Computed values

sulfur vacancy with an added hydrogen atom near the interface of amorphous HfO2 deposited on monolayer MoS2, 1.5 Å into the monolayer MoS2 from interface 1 by HISS (remark: one site in one model; the passivant doesn't stay bonded at the defect; its depth differs with its charge; not checked against measurements) → binding energy E_b referenced to an isolated H atom, positive for a bound state, with the defect charge unchanged at +1 4.85 eV, H binding energy vs. the free atom, positive when bound, E_F at the 1L-MoS2 VBM 4.85 eV
V_O–H complex near the a-HfO2/a-Al2O3 interface, 1.9 Å into the amorphous HfO2 from interface 1 by hybrid DFT (HSE06) (remark: one site in one model; the defect moves or rebonds away from this site; a lower structure may be missing; the passivant doesn't stay bonded at the defect; a nearby site is lower; a lower state of another sort isn't counted; includes a wider rearrangement of the stack; not checked against measurements) → binding energy E_b referenced to an isolated H atom, positive for a bound state, for the Fermi level at the valence band maximum of amorphous HfO2 3.91 eV, H binding energy with E_F at midgap of a-HfO2 (free-atom reference, positive = bound) 1.14 eV
Mg on Ga's site with added H near the interface of Si3N4 on the polar faces of GaN, 0.9 Å into the GaN from interface 1, the Ga face, (0001), of GaN against Si3N4 by hybrid DFT (HSE06) (remark: one site in one model; its depth differs with its charge; not checked against measurements) → binding energy E_b referenced to an isolated H atom, positive for a bound state, with the defect charge unchanged at 0 4.71 eV, H binding energy E_b (free-atom reference, E_F at the GaN VBM, positive = bound) 4.71 eV, hydrogen binding energy referenced to the isolated atom (Fermi energy at the center of the GaN bandgap, positive if favorable) 4.10 eV, H binding energy E_b (free-atom reference, positive if bound, E_F at the GaN CBM) 2.50 eV
O dangling bond (backed by one Si) with added H near the interface of SiO2 on Si(110) (model 2), 3.6 Å into the amorphous SiO2 from interface 2 by DFT (r2SCAN) (remark: one site in one model; a lower structure may be missing; the same calculation in HSE06 missed its lab check) → binding energy E_b with respect to a free H atom (E_F at the Si VBM, E_b > 0 if bound) 4.81 eV, E_bind (isolated H atom reference, E_F = E_V + E_g/2 of Si, > 0 if bound) 4.43 eV, E_bind (isolated H atom reference, E_F = E_CBM(Si), > 0 if bound) 4.05 eV
C on O's site with added H near the interface of amorphous SiO2 on amorphous InGaZnO4 (model 2), 1.9 Å into the amorphous InGaZnO4 from interface 1 by HISS (remark: one site in one model; includes a wider rearrangement of the stack; an unsure charge correction; the passivant doesn't stay bonded at the defect; its depth differs with its charge; not checked against measurements) → binding energy E_b referenced to an isolated H atom, positive for a bound state, for the Fermi level at the valence band maximum of amorphous InGaZnO4 6.13 eV, H binding energy with E_F at midgap of a-InGaZnO4 (free-atom reference, positive = bound) 4.35 eV
an O vacancy with added H near the interface of amorphous Al2O3 on monolayer MoS2, 1.5 Å into the amorphous Al2O3 from interface 1 by r²SCAN+rVV10 (remark: one site in one model; includes a wider rearrangement of the stack; a lower structure may be missing; the passivant doesn't stay bonded at the defect; an unsure charge correction; its depth differs with its charge; not checked against measurements) → H binding energy vs. the free atom, positive when bound, E_F at the 1L-MoS2 VBM 3.91 eV, binding energy (positive if bound) relative to a free H atom, Fermi level at mid-gap of monolayer MoS2 3.04 eV
SiO2-covered Si(110) capped with HfO2, Si dangling bond (backed by three Si, a centre of the Pb family) with added H near the interface, 0.9 Å into the Si from interface 1, the upper (110) face of Si against SiO2 by DFT (r2SCAN) (remark: one site in one model; a lower structure may be missing; the same calculation in HSE06 missed its lab check) → binding energy E_b referenced to an isolated H atom, positive for a bound state, with the defect charge unchanged at 0 3.01 eV, binding energy E_b with respect to a free H atom (E_F at the Si VBM, E_b > 0 if bound) 2.93 eV, E_bind (isolated H atom reference, E_F = E_V + E_g/2 of Si, > 0 if bound) 3.01 eV, E_bind (isolated H atom reference, E_F = E_CBM(Si), > 0 if bound) 3.01 eV
N on Si's site with added H near the interface of nitrided SiO2 on 4H-SiC(11-20), 2.3 Å into the 4H-SiC from interface 1 by DFT (r2SCAN) (remark: one site in one model; includes a wider rearrangement of the stack; the passivant doesn't stay bonded at the defect; its depth differs with its charge; not checked against measurements) → binding energy E_b referenced to an isolated H atom, positive for a bound state, with the defect charge unchanged at +1 2.09 eV, binding energy relative to an isolated H atom (positive if bound) with the Fermi level at the 4H-SiC valence band maximum 3.00 eV
an O vacancy with added H near the interface of amorphous Al2O3 on β-Ga2O3(-201), 3.3 Å into the β-Ga2O3 from interface 1 by hybrid DFT (HSE06) (remark: one site in one model; the passivant doesn't stay bonded at the defect; not checked against measurements) → binding energy E_b referenced to an isolated H atom, positive for a bound state, with the defect charge unchanged at +2 1.59 eV, binding energy (positive if bound) relative to a free H atom (Fermi level at the VBM of β-Ga2O3) 4.68 eV, binding energy (positive if bound) relative to a free H atom (Fermi level at mid-gap of β-Ga2O3) 2.59 eV
S on Si's site with added H near the interface of HfO2/SiO2 on Si0.75Ge0.25(001) strained to Si, 2.5 Å into the Si0.75Ge0.25 from interface 1, the upper (001) face of Si0.75Ge0.25 against SiO2 by HISS (remark: one site in one model; includes a wider rearrangement of the stack; not checked against measurements) → binding energy E_b referenced to an isolated H atom, positive for a bound state, with the defect charge unchanged at +1 2.88 eV, H binding energy E_b (free-atom reference, E_F at the Si0.75Ge0.25 VBM, positive = bound) 2.78 eV, hydrogen binding energy referenced to the isolated atom (Fermi energy at the center of the Si0.75Ge0.25 bandgap, positive if favorable) 2.88 eV, H binding energy E_b (free-atom reference, positive if bound, E_F at the Si0.75Ge0.25 CBM) 2.85 eV
S on Si's site with added H near the interface of pseudomorphic Si0.75Ge0.25 on Si(001), 3.3 Å into the Si0.75Ge0.25 from interface 1 by hybrid DFT (HSE06) (remark: one site in one model; not checked against measurements) → binding energy E_b referenced to an isolated H atom, positive for a bound state, with the defect charge unchanged at +1 2.56 eV, binding energy E_b referenced to an isolated H atom, positive for a bound state, with the defect charge unchanged at 0 2.42 eV, H binding energy E_b (free-atom reference, E_F at the Si0.75Ge0.25 VBM, positive = bound) 2.34 eV, hydrogen binding energy referenced to the isolated atom (Fermi energy at the center of the Si0.75Ge0.25 bandgap, positive if favorable) 2.56 eV, H binding energy E_b (free-atom reference, positive if bound, E_F at the Si0.75Ge0.25 CBM) 2.42 eV
C replacing O, plus added H, near the interface of an amorphous HfO2 layer on amorphous InGaZnO4, 3.7 Å into the amorphous InGaZnO4 from interface 2 by HISS (remark: one site in one model; includes a wider rearrangement of the stack; an unsure charge correction; the passivant doesn't stay bonded at the defect; its depth differs with its charge; not checked against measurements) → binding energy E_b referenced to an isolated H atom, positive for a bound state, with the defect charge unchanged at +5 4.35 eV, binding energy E_b referenced to an isolated H atom, positive for a bound state, for the Fermi level at the valence band maximum of amorphous InGaZnO4 5.57 eV, H binding energy with E_F at midgap of a-InGaZnO4 (free-atom reference, positive = bound) 3.80 eV, H binding energy with E_F at the conduction band edge of a-InGaZnO4 (free-atom reference, positive = bound) 2.23 eV
vacancy on an O site with H incorporated, near the interface of Al2O3 on 4H-SiC(0001), 0.8 Å into the amorphous Al2O3 from interface 1, the Si face, (0001), of 4H-SiC against Al2O3 by HISS (remark: one site in one model; not checked against measurements) → binding energy E_b referenced to an isolated H atom, positive for a bound state, with the defect charge unchanged at +1 3.93 eV
Ga vacancy with added H near the interface of amorphous SiO2 on β-Ga2O3(-201), 2.5 Å into the β-Ga2O3 from interface 1 by DFT (r2SCAN) (remark: one site in one model; includes a wider rearrangement of the stack; not checked against measurements) → binding energy E_b referenced to an isolated H atom, positive for a bound state, with the defect charge unchanged at +1 4.57 eV, binding energy E_b referenced to an isolated H atom, positive for a bound state, with the defect charge unchanged at 0 4.69 eV, binding energy (positive if bound) relative to a free H atom (Fermi level at the VBM of β-Ga2O3) 4.99 eV
an O vacancy with added H near the interface of Al2O3 on GaN(0001), 1.1 Å into the amorphous Al2O3 from interface 1, the Ga face, (0001), of GaN against Al2O3 by HISS (remark: one site in one model; includes a wider rearrangement of the stack; its depth differs with its charge; not checked against measurements) → H binding energy E_b (free-atom reference, positive if bound, E_F at the GaN CBM) 2.97 eV
C replacing O, plus added H, near the interface of an amorphous HfO2 layer on amorphous InGa3Zn2O8, 0.1 Å into the amorphous HfO2 from interface 1 by hybrid DFT (HSE06) (remark: one site in one model; includes a wider rearrangement of the stack; its depth differs with its charge; the passivant doesn't stay bonded at the defect; not checked against measurements) → binding energy E_b referenced to an isolated H atom, positive for a bound state, with the defect charge unchanged at +3 3.31 eV